Calculated properties

r²SCAN+rVV10 gives LaPtNi3Pd (Imma) (remark: doubtful: the cell and its end members may not have kept one structure) an enthalpy of mixing ΔH_mix from the Cmmm end members LaPtPd4 and LaPtNi4 of 33.37 meV/atom.